DFT results

La7Se8 in No. 225 by r2SCAN+rVV10 => total magnetic moment per atom 0.00 μ_B/atom
Sc2CoGe2 in No. 12 by r²SCAN => total magnetic moment per atom 0.00 μ_B/atom
Na6Au2Zn in No. 166 by r²SCAN => total magnetic moment per atom 0.00 μ_B/atom
BiScTe3 in No. 160 by r2SCAN+rVV10 => total magnetic moment per atom 0.00 μ_B/atom
Li6Au2Zn in P-3m1 by r²SCAN => total magnetic moment per atom 0.00 μ_B/atom
Ce3Al in Pm-3m by r²SCAN => total magnetic moment per atom 0.96 μ_B/atom
CuIn3P2Te2 in P-4m2 by r²SCAN => total magnetic moment per atom 0.00 μ_B/atom
Zr4RhGa in No. 97 by r²SCAN => total magnetic moment per atom 0.00 μ_B/atom